First-principles data

## xenon difluoride (101) [I4/mmm] deposited on indium fluoride (01-12) [R-3c]
r2SCAN+rVV10 results
W_sep: 0.47 J m⁻²
shortest film–substrate distance: 2.13 angstrom
interface dipole: -0.51 eV

## I4/mmm TiGa3(112) on Fd-3m Gd2Ti2O7(100)
r2SCAN+rVV10 results
remark: this method failed a lab check: work of separation
W_sep: 1.12 J m⁻²

## thulium oxyiodide (001) [P4/nmm] deposited on La2TiO5(100) [Pnma]
r2SCAN+rVV10 results
W_sep: 0.42 J m⁻²
shortest film–substrate distance: 3.34 angstrom
interface dipole: 0.31 eV

## silver(001)/scandium diboride (10−11) (aluminium diboride type)
r2SCAN+rVV10 results
W_sep: 2.22 J m⁻²
work of adhesion W_ad (at most 2γ_metal): 2.22 J m⁻²
contact angle: 44 degrees
interface spacing: 2.07 angstrom

## Gd2BiO2(101) [I4/mmm] deposited on sodium selenide (110) [Fm-3m]
r2SCAN+rVV10 results
remark: this method failed a lab check: work of separation
W_sep: 0.67 J m⁻²

## titanium monosilicide (110) [Pnma] deposited on germanium dioxide (10-11) [P3_121]
r2SCAN+rVV10 results
remark: this method failed a lab check: work of separation
W_sep: 1.72 J m⁻²

## molybdenum dioxide (010) [P2_1/c] deposited on carbon(0001) [P6_3/mmc]
r2SCAN+rVV10 results
W_sep: 0.31 J m⁻²
shortest film–substrate distance: 3.01 angstrom
contact potential difference: 1.72 eV

## R-3m Bi4Se3(0001) on Fm-3m VH2(111)
r2SCAN+rVV10 results
W_sep: 0.60 J m⁻²
shortest film–substrate distance: 2.59 angstrom
contact potential difference: 0.08 eV